Simulation summary

r2SCAN+rVV10 predicts that C12H14Br2N2PdS (space group P-1) has a heat of formation of -0.09 eV per atom. r²SCAN predicts that MgNi6Ga5 (space group Cmmm) has a heat of formation of -0.36 eV per atom. r²SCAN predicts that hexagonal Sc<sub>4</sub>AuC<sub>2</sub>S (space group No. 187) has a heat of formation of -1.12 eV per atom. r²SCAN predicts that orthorhombic Ba<sub>8</sub>Mg<sub>2</sub>In (space group No. 71) has a heat of formation of -0.07 eV per atom. r²SCAN predicts that monoclinic AlH<sub>2</sub>P<sub>3</sub>O<sub>10</sub> (space group No. 14) has a heat of formation of -2.29 eV per atom. r²SCAN gives tetragonal Au<sub>2</sub>ZnGa (space group No. 123) a heat of formation of -0.12 eV per atom. r²SCAN predicts that Rb4OsO4 (space group I4/m) has a heat of formation of -1.42 eV per atom. r2SCAN+U+rVV10 predicts that monoclinic ordered VI<sub>1.5</sub>Br<sub>0.5</sub> (space group No. 12) has a heat of formation of -0.87 eV per atom. r2SCAN+rVV10 predicts that K2Tl3NpS6 (space group C2/m) has a heat of formation of -0.93 eV per atom. r²SCAN gives tetragonal Ba<sub>2</sub>MgIn<sub>4</sub>Al<sub>3</sub> (space group No. 115) a heat of formation of -0.40 eV per atom. r2SCAN+rVV10 predicts that monoclinic C<sub>18</sub>H<sub>15</sub>NO<sub>5</sub> (space group No. 9) has a heat of formation of -0.23 eV per atom. r²SCAN predicts that orthorhombic Pd<sub>2</sub>BiSb (space group No. 57) has a heat of formation of -0.37 eV per atom. r2SCAN+U+rVV10 predicts that monoclinic Rb<sub>2</sub>Cu<sub>2</sub>MnCl<sub>6</sub> (space group No. 12) has a heat of formation of -1.47 eV per atom. r2SCAN+U+rVV10 predicts that cubic Cs<sub>2</sub>MnSnBr<sub>6</sub> (space group No. 225) has a heat of formation of -1.48 eV per atom. r²SCAN predicts that tetragonal ScPd<sub>9</sub>Sb<sub>2</sub> (space group No. 123) has a heat of formation of -0.54 eV per atom. r²SCAN gives tetragonal FeRuRh<sub>2</sub> (space group No. 123) a heat of formation of -0.03 eV per atom. r²SCAN predicts that hexagonal CaAlGe (space group No. 187) has a heat of formation of -0.52 eV per atom. r2SCAN+rVV10 gives monoclinic C<sub>13</sub>H<sub>17</sub>N<sub>3</sub>O (space group No. 9) a heat of formation of -0.05 eV per atom. r²SCAN gives rhombohedral Sr<sub>2</sub>Ca<sub>2</sub>Ag<sub>15</sub> (space group No. 166) a heat of formation of -0.15 eV per atom. r²SCAN gives CaFeIrSi2 (space group I-4m2) a heat of formation of -0.68 eV per atom. r²SCAN gives monoclinic Mo<sub>2</sub>NiPd<sub>8</sub> (space group No. 12) a heat of formation of -0.03 eV per atom. r2SCAN+rVV10 predicts that triclinic C<sub>16</sub>H<sub>22</sub>N<sub>4</sub>NiO<sub>10</sub>S<sub>2</sub> (space group No. 2) has a heat of formation of -0.47 eV per atom. r²SCAN predicts that triclinic ThVN<sub>3</sub> (space group No. 1) has a heat of formation of -1.49 eV per atom. r²SCAN gives orthorhombic CaNiAl (space group No. 57) a heat of formation of -0.38 eV per atom.